First-principles data

At the r²SCAN molecular dynamics level, the recoil ejection of O from the surface of adsorbate-free monoclinic HfO2(001) surface after reconstruction (kick along the outward normal to the O atom, which has 4 O-Hf bonds to the surface and lies 2.13 Å below the highest atom, 1.06 nm² cell at 0 K, one trajectory after a recoil of 13.89 eV) shows an attractive force drawing O back to the surface after 39.92 fs of 2.20 eV/Å, an attractive force drawing O back to the surface after 50.64 fs of 1.27 eV/Å, an attractive force drawing O back to the surface after 63.73 fs of 0.68 eV/Å and an attractive force drawing O back to the surface after 79.03 fs of 0.30 eV/Å.